Computed values

Task: estimate the r2SCAN+rVV10 result for Pca2₁ Hf0.5Zr0.5O2 with 3.12% Mg on cation sites, compensated by vacancies on 1.56% of O sites (ε = +2% (biaxial), (111) film, Zr16Hf15MgO63 SQS supercell, uniform P reversal, oxygen moving across the cation planes via a Pbcm structure) (remark: not checked against measurements).
Answer: transition-state energy for polarization switching, relative to the initial polar state 155.1 meV per formula unit, energy difference between the reversed and initial states at fixed dopant positions -1.5 meV per formula unit, half the switched polarization along c 69.9 μC/cm² and out-of-plane Ps 39.8 μC/cm²